Simulation summary

Compound & Case & Theory & Remark & Result \\
\hline
ZnO (space group P63mc) with 1.39% Ca occupancy of the Zn sites (5.9×10²⁰ Ca atoms per cm³) & periodic dopants in charge state q = 0, undoped lattice parameters from r2SCAN, w/o SOC & DFT-r2SCAN & not checked against measurements & conduction band velocity renormalization v/v$_{undoped}$ at the nominal Fermi level for one electron per dopant (corrected for Brillouin-zone folding) 1; spectral weight retained by the unfolded CB at the energy that one electron per dopant would fill it to 98 %; Ca-projected weight of the conduction band at the E$_{F}$ expected for one electron per dopant 0.2 %; conduction-band character from the original atom on the dopant site before substitution, at the one-electron-per-dopant Fermi level 0.6 % \\
CdTe (F-43m) with Na replacing 1.56% of the Cd atoms (2.3×10²⁰ cm⁻³) & non-SOC calculation, ordered array of charge-neutral dopants, undoped r2SCAN+rVV10 cell parameters & DFT-r2SCAN & not checked against measurements & band velocity at the Fermi surface normalized to the undoped band's (corrected for the dopant array's band folding) 0.94; Fermi-surface spectral weight of the unfolded band 93 %; fraction of the band's weight on sodium at the Fermi surface 0.1 %; projected weight of the undoped band on the atom to be replaced, at the Fermi surface 0.3 % \\
ZnTe (F-43m) with a substitutional copper concentration of 1.1×10²¹ cm⁻³ (6.25% of the zinc sublattice) & non-SOC calculation, ordered array of charge-neutral dopants, undoped r2SCAN+rVV10 cell parameters & DFT-r2SCAN & not checked against measurements; the mass is rough, as the band is strongly mixed & band velocity at the Fermi surface normalized to the undoped band's (corrected for the dopant array's band folding) 0.94 \\
AlSb (F-43m) with a substitutional cadmium concentration of 1.1×10²¹ cm⁻³ (6.25% of the aluminum sublattice) & non-SOC calculation, ordered array of charge-neutral dopants, undoped r2SCAN+rVV10 cell parameters & TASK on r2SCAN geometries & not checked against measurements & band velocity at the Fermi surface normalized to the undoped band's (corrected for the dopant array's band folding) 0.98; Fermi-surface spectral weight of the unfolded band 72 %; fraction of the band's weight on cadmium at the Fermi surface 5.0 %; projected weight of the undoped band on the atom to be replaced, at the Fermi surface 0.8 % \\
GaSb (F-43m) with Zn replacing 3.12% of the Ga atoms (5.5×10²⁰ cm⁻³) & non-SOC calculation, ordered array of charge-neutral dopants, undoped r2SCAN+rVV10 cell parameters & DFT-r2SCAN & not checked against measurements & band velocity at the Fermi surface normalized to the undoped band's (corrected for the dopant array's band folding) 1; Fermi-surface spectral weight of the unfolded band 97 %; fraction of the band's weight on zinc at the Fermi surface 1.4 %; projected weight of the undoped band on the atom to be replaced, at the Fermi surface 0.7 % \\
InP (F-43m) with a substitutional gallium concentration of 1.2×10²¹ cm⁻³ (6.25% of the indium sublattice) & non-SOC calculation, ordered array of charge-neutral dopants, undoped r2SCAN+rVV10 cell parameters & LAK on r2SCAN geometries & not checked against measurements & conduction band velocity renormalization v/v$_{undoped}$ at the nominal Fermi level for one electron per dopant (corrected for Brillouin-zone folding) 1; spectral weight retained by the unfolded CB at the energy that one electron per dopant would fill it to 93 %; Ga-projected weight of the conduction band at the E$_{F}$ expected for one electron per dopant 6.0 %; conduction-band character from the original atom on the dopant site before substitution, at the one-electron-per-dopant Fermi level 3.7 % \\
AlN:Si (P63mc, [Si] = 1.3×10²¹ cm⁻³, 2.78% of Al sites) & supercell with periodic neutral dopants, lattice constants from r2SCAN for the undoped host, m site, no spin-orbit & TASK on r2SCAN geometries & not checked against measurements; another form is close in energy, and other methods may prefer it & conduction band velocity renormalization v/v$_{undoped}$ at the nominal Fermi level for one electron per dopant (corrected for Brillouin-zone folding) 0.95; spectral weight retained by the unfolded CB at the energy that one electron per dopant would fill it to 84 %; Si-projected weight of the conduction band at the E$_{F}$ expected for one electron per dopant 7.3 %; conduction-band character from the original atom on the dopant site before substitution, at the one-electron-per-dopant Fermi level 1.8 % \\
rutile GeO2 (P42/mnm) with Ce on 4.17% of the Ge sites (1.5×10²¹ cm⁻³) & periodic array of neutral dopants, at the undoped r2SCAN lattice, site symmetry mmm, no spin-orbit coupling & DFT-r2SCAN & not checked against measurements; another form is close in energy, and other methods may prefer it & conduction band velocity renormalization v/v$_{undoped}$ at the nominal Fermi level for one electron per dopant (corrected for Brillouin-zone folding) 0.86; spectral weight retained by the unfolded CB at the energy that one electron per dopant would fill it to 75 %; Ce-projected weight of the conduction band at the E$_{F}$ expected for one electron per dopant 7.4 %; conduction-band character from the original atom on the dopant site before substitution, at the one-electron-per-dopant Fermi level 2.3 % \\